DFT results

DFT-PBEsol gives Ba3La4O9 (space group R3) an elastic stiffness constant C44 of 23.87 GPa, a maximum zone-centre vibrational frequency of the computational cell of 589.7 cm-1, a ν_H of 0.354, a v_L (polycrystal) of 4.786 km s⁻¹, a transverse sound velocity v_t of the polycrystalline aggregate of 2.277 km s⁻¹ and an elastic Debye temperature θ_D of 284.5 K.
PET-OMat-S (machine-learned potential) predicts that TaZrCrMo3 (space group R3m) has an elastic stiffness constant C44 of 51.14 GPa, a ν_H of 0.373, a v_L (polycrystal) of 5.307 km s⁻¹, a transverse sound velocity v_t of the polycrystalline aggregate of 2.389 km s⁻¹ and an elastic Debye temperature θ_D of 312.3 K.
PET-OMAD-S (machine-learned potential) predicts that Ta4V2C3 (space group P3m1) has an elastic stiffness constant C44 of 75.36 GPa, a ν_H of 0.305, a v_L (polycrystal) of 5.354 km s⁻¹, a transverse sound velocity v_t of the polycrystalline aggregate of 2.834 km s⁻¹ and an elastic Debye temperature θ_D of 404.9 K.
MACE-MPA-0+D3(BJ) (machine-learned potential) gives AlAsSiSe (space group P3m1) an elastic stiffness constant C44 of 10.10 GPa and a ν_H of 0.252.